First-principles data

C54 titanium digermanide (Fddd, no. 70) by PBEsol → total magnetic moment per atom 0.0 Bohr magnetons per atom